Calculated properties

4H-silicon carbide, Be replacing C (Be_C), 4H structure, beryllium shifted off the quasicubic carbon site to an interstitial-like position next to the vacancy, 1×10²⁰ defects per cm³ in the +4 charge state, ignoring scattering by free carriers, at 300 K in the relaxation time approximation by PBEsol (partly with r2SCAN force constants) + T-matrix and Boltzmann transport (remark: the same calculation in r2SCAN missed its lab check on dopants that give free carriers; the defect's scattering is probably a little low; from a small supercell, whose images affect the defect strongly) => ν at 50% cumulative κL 2.6 THz, Λph at 50% cumulative κph 1800 nm